DFT results

Task: estimate the HSE06+D3(BJ) result for ZnN₂F₂ (space group C2/m, monoclinic) (under 0.5 GPa pressure).
Answer: calculated band gap 7.34 eV

Experiment gives unstrained Al2O3 (α, R-3c) a band gap of 8.8 eV (300 K).
Q: What does HSE06 give for Al₂O₃ (space group Cmc2₁, orthorhombic) (+3% biaxial strain parallel to (001))?
A: The calculated smallest direct gap is 5.741 eV.

Q: What does SOGGA give for Ca₂Se₃ (space group I4₁md, tetragonal)?
A: The formation energy is -1.44 eV/atom.

Q: What does rev-vdW-DF2 give for Al₉Mo₂Nb (space group Fmmm, orthorhombic)?
A: The density of states within about 0.4 eV of the Fermi level is 0.408 states/eV per atom.

Task: estimate the PBEsol result for In₃BP₄ (space group Pmm2, orthorhombic) (remark: doubtful).
Answer: mean lattice thermal conductivity at 300 K 11.18 W/(m K) and mean lattice thermal conductivity at 300 K with a single isotope of each element 11.21 W/(m K)

Task: estimate the PBEsol+DMFT result for HfCrAs₂ (space group P3̄m1, trigonal) (+2% biaxial strain parallel to (0001)).
Answer: largest lasting moment of a d shell in the paramagnet 3.299 μB and largest instantaneous moment of a d shell 3.553 μB

Q: What does PBEsol give for Ti2ZrZn3 (space group P4/mmm) (on the lattice of Ti2NbZn3) (remark: doubtful)?
A: The resistivity at 300 K is 19.6 μΩ cm.

Task: estimate the PBEsol result for TaInO₄ (space group Pnc2, orthorhombic).
Answer: lowest optical phonon at the zone centre (negative if imaginary) 112.8 cm⁻¹, mean lattice thermal conductivity at 300 K 9.125 W/(m K) and mean lattice thermal conductivity at 300 K with a single isotope of each element 9.130 W/(m K)

Q: What does PBEsol give for Cd₃ZnAs₄O₁₄ (space group C2, monoclinic)?
A: The electron effective mass is 0.28 m_e.

Q: What does r²SCAN give for CdKSbCl₆ (space group P312, trigonal) (-1% biaxial strain parallel to (0001))?
A: The lowest optical phonon at the zone centre (negative if imaginary) is 29.66 cm⁻¹, the mean electronic relative permittivity is 3.084, the long-wavelength refractive index (mean over directions) is 1.756 and the birefringence (extraordinary less ordinary index) is -0.162.

Task: estimate the HSE06+D3(BJ) result for HfSn3SSe7 (space group P3m1).
Answer: calculated smallest direct gap 1.608 eV, hole mass (harmonic mean over directions) 0.577 m_e, shear modulus (Hill average) 26.19 GPa, Young's modulus (Hill average) 64.83 GPa, elastic constant C11 126.8 GPa and elastic constant C12 31.43 GPa

Task: estimate the OFR2 result for YB2C2 (space group I4/mcm).
Answer: density of states within about 0.2 eV of the Fermi level 0.168 states/eV per atom